First-principles data

- Al$_7$BN$_8$ in Cm, Ag$_{\mathrm{Al}}$, alloy with ordered site occupancy, 4b crystallographic site with 4 adjacent nitrogen atoms, 1.90 Å away on average: r2SCAN meta-GGA (remark: this charge state isn't settled) nearest-neighbor Ag-N distance (charge state +1) 2.11 Å, Ag off-site displacement, q = +1 0.09 Å, nearest-neighbor Ag-N distance (charge state 0) 2.11 Å, Ag off-site displacement, q = 0 0.23 Å
- Si$_2$CN$_4$ in Aea2, Ag$_{\mathrm{Si}}$: HSE06 hybrid DFT nearest-neighbor Ag-N distance (charge state -2) 2.04 Å, Ag off-site displacement, q = -2 0.64 Å, nearest-neighbor Ag-N distance (charge state -3) 2.15 Å, Ag off-site displacement, q = -3 0.79 Å